{"compound": "amorphous Ga-Zn-O with Ga:Zn = 1:1", "system": "O atom (bonded to 2 Ga and 1 Zn; 3.55 Å from the defect) at interstitial H (charge -1; as a hydroxyl; nearest metals Ga at 2.4 Å, Ga at 2.6 Å, Zn at 2.7 Å, Ga at 2.8 Å and Ga at 2.8 Å)", "method": "r²SCAN", "remark": "such values missed their lab check; a learned potential made the glass; metals trap two of the electrons", "¹⁷O quadrupolar coupling constant C_Q [MHz]": 5.84, "quadrupolar asymmetry parameter η_Q": 0.30}
{"compound": "m-HfO2", "system": "defect pair of copper at an interstitial site and aluminum incorporated on the hafnium sublattice (Cu(i)–Al(Hf)), charge -1, spin 1/2, about C1 symmetry, nucleus: Hf with 7 O at 2.08 to 2.28 Å and 1 Cu at 2.60 Å, 2.6 Å from the atom with the most spin", "method": "PBEsol on HSE06 geometries", "remark": "hardly checked against measurements for such a metal; this charge is never the stable one; the orbital term is left out, and may be large; the isotropic part lacks core polarization", "A_iso(¹⁷⁷Hf) [MHz]": 23.6, "axial part (A∥ − A_iso)/2 of the ¹⁷⁷Hf hyperfine tensor [MHz]": 7.62}
{"compound": "the aqueous cleavage of the Si-O bond of SiF3-OSi(OH)3 (a cluster model of SiO2) by F⁻", "system": "4 further explicit waters, etchant at 1 mol/L, associative path", "method": "ωB97M-V/SMD//B3LYP-D4", "remark": "this method missed its lab check", "ΔG for forming the fourth intermediate, an adduct, from the isolated reactants at 25 °C [kJ/mol]": -20.2, "relative Gibbs energy of transition state 5 (Si–O scission, 25 °C, separated reactants = 0) [kJ/mol]": -17.1, "ΔG of the product complex vs. separated reactants (25 °C) [kJ/mol]": -39.9}
{"compound": "intermediate in the aqueous cleavage of the Si-Cl bond of Si(SiH3)3-Cl (a cluster model of silicon after a halogen's etch) by acid hydrolysis with H3O⁺", "system": "4 further explicit waters, etchant at 1 mol/L, associative path; at this point: adduct", "method": "ωB97M-V/SMD//B3LYP-D4", "WBI(Si–Cl_leaving)": 0.44, "charge of the central Si in Knizia's intrinsic atomic orbital scheme [e]": 0.30, "intrinsic atomic orbital (IAO) charge of the departing chlorine [e]": -0.59, "Si–O Wiberg index for the newly created bond": 0.34}
{"compound": "interfacial diffusion of H at the Mo(110)/Ti(0001) coincidence interface", "system": "coincidence lattice with 15:14 surface cells, θ = 0.4°, ε(Ti) = 1.4%, -0.6%", "method": "PBEsol", "remark": "the same calculation in r2SCAN missed its lab check; an idealized interface; a lower structure of the clean boundary exists", "relative energy of substitutional H, referenced to the most stable H state there [eV]": 2.53}
{"compound": "amorphous Ga-Zn-O with Ga:Zn = 2:1", "system": "O atom (bonded to 2 Ga and 1 Zn; 3.99 Å from the defect) at interstitial H (charge -1; as a hydroxyl; nearest metals Ga at 2.4 Å, Zn at 2.6 Å, Zn at 2.7 Å, Zn at 3.1 Å and Ga at 3.2 Å)", "method": "HSE06 on r2SCAN geometries", "remark": "such values missed their lab check; a learned potential made the glass; metals trap two of the electrons", "¹⁷O quadrupolar coupling constant C_Q [MHz]": 4.75}
{"compound": "rutile O2Ti", "space_group": "P4_2/mnm, #136", "system": "palladium incorporated on the titanium sublattice (Pd(Ti)), charge +1, spin 1/2, about C1 symmetry, nucleus: Ti with 6 O at 1.80 to 2.16 Å, 2.16 Å from the atom with the most spin", "method": "r2SCAN on HSE06 geometries", "remark": "hardly checked against measurements for such a metal; a lower, rearranged state exists; in a test radical the isotropic part was over 25% off the all-electron value", "⁴⁷Ti Fermi contact term a_iso [MHz]": 3.09, "⁴⁷Ti anisotropic hyperfine coupling b (A∥ = a + 2b) [MHz]": -0.17}
{"compound": "near-interface carbon interstitial in Al2O3/4H-SiC(0001)", "system": "0.7 Å into the amorphous Al2O3 from interface 1, the Si face, (0001), of 4H-SiC against Al2O3, bonded to 1 C + 3 Si at charge +2, bonded to 4 Si at charge -2", "method": "HSE06", "remark": "one site in one model; includes a wider rearrangement of the stack; the defect moves or rebonds away from this site; not converged with the cell's size; its depth differs with its charge; this method missed its lab check", "effective correlation energy U (negative for negative-U behavior), charge state 0 [eV]": 1.00}
{"compound": "polar orthorhombic (Pca21) HfO2 with Sc on 3.12% of the cation sites and P on 3.12% of the cation sites", "system": "stress-free, one quasi-random Hf30ScPO64 cell, lowest unconstrained path found for polarization reversal in 32 formula units", "method": "r2SCAN+rVV10", "V‡ per cation site [Å^3]": 33.23, "calculated bandgap (at the transition state) [eV]": 4.5}
{"compound": "Ti", "space_group": "P6_3/mmc, #194", "system": "migration of the beryllium interstitial", "method": "PBEsol on r2SCAN geometries", "remark": "not checked against measurements; activation energies built on it missed their lab check", "diffusion barrier along [001] [eV]": 0.44, "3D migration barrier [eV]": 0.50}
{"compound": "bare C54-TiSi2(001)", "system": "recoil ejection of Si from the surface, kick along the outward normal to the Si atom, which has 4 Si-Ti and 3 Si-Si bonds to the surface and is outermost, 1.57 nm² cell at 0 K", "method": "r²SCAN", "mean Si–Ti anchoring bond length, pre-kick [Å]": 2.71, "average Si-Si bond length to the surface before the kick [Å]": 2.60, "q(Si) of the kicked atom (Bader partitioning, before recoil) [e]": -0.56, "average net atomic charge (Bader) per Si atom bonded to it before the recoil is applied [e]": -0.60, "average net atomic charge (Bader) per Ti atom bonded to it before the recoil is applied [e]": 1.18}
{"compound": "SiH2(NEt2)2 adsorbed on W(110), with half a layer of O in threefold hollows (2×1)", "system": "undissociated, 0.59 molecules/nm²", "method": "vdW-DF2", "remark": "at best metastable, as a reacted form is lower in r2SCAN+rVV10", "shortest adsorbate–surface Si–W distance [Å]": 2.72}
{"compound": "monoclinic ZrO2", "space_group": "P21/c", "system": "Hf on Zr's site next to interstitial O, charge +1, spin 1/2, about C1 symmetry, nucleus: O with 1 O at 1.37 Å, 2 Zr at 2.19 to 2.58 Å and 1 Hf at 2.81 Å, part of the defect and with the most spin", "method": "PBEsol on HSE06 geometries", "remark": "this charge is never the stable one; the sign means little, as η is near 1", "electric quadrupole interaction constant eQV_zz/h of O-17 [MHz]": 12.4}
{"compound": "4H-SiC(0001), with one OH on each top Si atom", "system": "ordered monolayer of the aminosilane C14H16F17NSi (O-H* + R-SiMe2(NMe2) → O-SiMe2R* + HNMe2, R = 1H,1H,2H,2H-perfluorodecyl)", "method": "rev-vdW-DF2", "remark": "this kind of calculation missed its lab check; on the hexagonally stacked one of this polytype's two terraces; at one density or more, the reference surface relaxed to a lower form", "energetically most favorable coverage on a per-molecule basis (out of 2.04, 2.44 and 3.05) [molecules/nm²]": 2.04}
{"compound": "Ru2Al3", "space_group": "I4/mmm", "system": "free-standing 0.22 nm thick (110) film, 1 atomic layer", "method": "PBEsol on rescaled r2SCAN geometries", "remark": "not checked against measurements", "E − E_bulk per atom at 0 K [eV atom⁻¹]": 1.797, "effective surface energy γ_eff at 0 K (excess energy per nominal area) [J/m²]": 2.32}
{"compound": "gaseous InMe2(OCH2CF3)", "system": "name: dimethyl(2,2,2-trifluoroethoxo)indium", "method": "G0W0@ωB97X-D3(BJ)//ωB97X-D3(BJ)", "remark": "not checked against measurements", "vertical ionization energy from occupied level 14 (counted from the HOMO, degenerate levels as one) [eV]": 16.8, "vertical ionization energy from occupied level 15 (counted from the HOMO, degenerate levels as one) [eV]": 18.5, "vertical ionization energy from occupied level 16 (counted from the HOMO, degenerate levels as one) [eV]": 20.1, "vertical ionization energy from occupied level 17 (counted from the HOMO, degenerate levels as one) [eV]": 21.8, "vertical ionization energy from occupied level 18 (counted from the HOMO, degenerate levels as one) [eV]": 21.9, "vertical ionization energy from occupied level 19 (counted from the HOMO, degenerate levels as one) [eV]": 22.0}
{"compound": "(2×2)-O/Ru(0001), 0.25 ML in hcp hollow sites", "system": "band of the in-plane vibration of H bonded to three Ru (the lower in wavenumber of 2 such; one mode per cell) at the reacting site after the step RuCp2 → C10H9Ru* + H* (RuCp2 dissociates at a C-H bond of a ring), simulation cell of 1.0 nm²", "method": "rev-vdW-DF2", "remark": "not checked against measurements; the product may have lower forms", "infrared intensity per cell for polarization perpendicular to the surface [km/mol]": 0.1}
{"compound": "GaSb-I", "system": "defect pair of a vacancy on the antimony sublattice and silicon incorporated on the antimony sublattice (V(Sb)–Si(Sb)), charge 0, atom: Si with 4 Ga at 2.39 to 2.45 Å, part of the defect", "method": "r2SCAN ΔSCF", "remark": "such values missed their lab check; one k-point can split like atoms by about 0.3 eV; the frozen core may make Si's shifts 10 to 20% too large", "Si 2p core-level binding energy shift relative to substitutional Si on the Sb site in charge state -1 [eV]": 0.29, "Si 2p BE shift due to initial-state effects, relative to the Si-on-Sb defect at q = -1 [eV]": 0.29, "final-state component of the Si 2p CLS (vs. Si_Sb with q = -1) [eV]": 0.00}
{"compound": "gas-phase addition MoO2Cl2 + SiCl(CH3)3 → MoO(Si(CH3)3(O))Cl3", "method": "ωB97X-D3(BJ)", "ΔS‡ (298 K, 1 bar, singlet path, vs. separated reactants) [J/(mol K)]": -180.9, "ZPVE term in the enthalpy barrier for the singlet channel with respect to infinitely separated reactants [kJ/mol]": 3.3}
{"compound": "anosovite-type N5Ta3", "system": "calcium incorporated on the tantalum sublattice (Ca(Ta)), 4c site, 6-fold coordinated by nitrogen, average site–N distance 2.08 Å", "method": "r²SCAN", "remark": "a lower state may be missing", "unpaired-spin count for q = +1": 0.0, "unpaired-spin count for q = 0": 1, "unpaired-spin count for q = -3": 0.0}
{"compound": "clean Ir(111) surface", "system": "band of the bend of SiH bonded to Cl and two Ir (the lower in wavenumber of 2 such; one mode per cell) at the reacting site before the step SiH2Cl* → SiH2* + Cl* (earlier: SiH2Cl2 dissociates at its bond to Cl), simulation cell of 1.0 nm²", "method": "rev-vdW-DF2", "remark": "not checked against measurements; one H had left the Si atom beforehand, which the equation doesn't show", "infrared intensity per cell for polarization perpendicular to the surface [km/mol]": 1.6}
{"compound": "N2OSi2", "space_group": "Cmc2_1, #36", "system": "defect pair of fluorine incorporated on the oxygen sublattice and fluorine incorporated on the oxygen sublattice (F(O)–F(O)), charge -1, spin 1/2, about Cs symmetry, nucleus: N with 3 Si at 1.71 to 1.80 Å, 1.8 Å from the atom with the most spin, mean of 2 alike", "method": "HSE06", "remark": "this charge is never the stable one", "nitrogen-14 hyperfine interaction tensor eigenvalue closest to zero [MHz]": 17.4, "¹⁴N A-tensor eigenvalue of intermediate magnitude [MHz]": 17.5, "largest-magnitude principal component of the nitrogen-14 hyperfine interaction [MHz]": 23.9, "core polarisation term of the ¹⁴N isotropic HFCC [MHz]": -1.65}
{"compound": "S3SeZn4", "space_group": "P-43m, #215", "system": "chromium incorporated on the zinc sublattice (Cr(Zn)), chemically ordered alloy", "method": "r2SCAN with HSE06 band edges", "remark": "less sure for a partly filled d or f shell; the host's gap may be too narrow; this method missed its lab check", "(0/+) CTL above the VBM [eV]": 1.05, "(0/+) CTL below the CBM [eV]": 1.99, "(−/0) CTL above the VBM [eV]": 2.34, "(−/0) CTL below the CBM [eV]": 0.69}
{"compound": "gas-phase conversion of NbHCl4 to NbH2Cl3 via protonolysis by H2 with release of HCl", "method": "ωB97M-V//ωB97X-D3(BJ)", "remark": "this method missed its lab check on transition metals' reaction enthalpies", "ΔH_r(T = 298 K) [kJ/mol]": 110.4, "ΔG_r at 1 bar and 100 °C [kJ/mol]": 95.6, "ΔG_r at 1 bar and 200 °C [kJ/mol]": 92.0, "ΔG_r at 1 bar and 300 °C [kJ/mol]": 88.6, "ΔG_r at 1 bar and 400 °C [kJ/mol]": 85.3}